* Gd2BiO2 (001) (I4/mmm) covered by molybdenum mononitride (10-10) (P63mc): r2SCAN+rVV10 interface separation energy 3.01 J/m2, minimum distance across the interface d_min 2.36 angstrom, contact potential difference 0.872 eV